Computed values

At the PBEsol level, Ga2PAs in Pmn21, orthorhombic (under biaxial strain of +2% in the (001) plane) (remark: without LO-TO splitting) shows a highest zone-center phonon frequency of 353 cm⁻¹.
Experiment gives BaSnO3 (Pm-3m) a band gap of 3.1 eV (perovskite). At the PBEsol level, cubic BaSnO3 in Pm-3m shows a calculated band gap of 0.82 eV.
At the r2SCANh level, Ga4PN3 in P-43m (at 10 GPa) shows a calculated smallest direct gap of 0.706 eV.
At the revPBE level, B2 MgY (initial structure: CsCl type) shows a density of states within about 0.4 eV of the Fermi level of 1.073 states/eV per atom.